First-principles data

ScPt3, thin film exposing the (111) face, thickness ~9 Å, Zn replacing the outermost Sc atoms | DFT (LDA) | work function Φ 5.39 eV
Ni, (111) facet, film thickness 6.0 Å | PW91 | work function Φ 5.08 eV; vs experimental value: work function = 5.2 eV ((111) face)
Pt2Ni3, thin film exposing the (100) face, thickness ≈ 8 Å, indexed as {211} in the underlying cubic cell, Au substituted for the outermost Pt | DFT (LDA) | work function Φ 5.29 eV
Ag5In3 (P-3m1), (11-20) facet, film thickness 7.8 Å | DFT (LDA) | work function Φ 4.21 eV
AuCuSn2 (Pnnm), (001) facet, film thickness 8.8 Å | DFT (PBE) | work function Φ 4.42 eV
L12 Ni3Fe, (111) facet, film thickness 6.1 Å | DFT (PBE) | work function Φ 5.00 eV
alpha-ZrSi (Pnma), (010) surface, 5.7 Å film | DFT (PBEsol) | work function Φ 3.81 eV
Al3Ag (Pm-3m), (111) facet, film thickness 9.4 Å | DFT (PBE) | work function Φ 4.08 eV
PtPdGe2 (Pmn2_1), (100) facet, film thickness 7.3 Å | DFT (PBEsol) | work function Φ 4.69 eV
MgIn2 (C2/m), (010) facet, film thickness 10.8 Å | r2SCAN+D3(BJ) | work function Φ 4.07 eV
PdAu, thin film exposing the (11-20) face, approximately 7 Å thick, {110} in cubic notation | DFT (PBEsol) | work function Φ 5.03 eV
LaYTe6, isolated sheet | DFT (PBEsol) | work function Φ 4.91 eV